DFT results

Ag1 Pd3 (Pm3̄m) by EAM (force field) -> ΔE_mix vs. Fm3̄m Ag and Fm3̄m Pd 55.25 meV/atom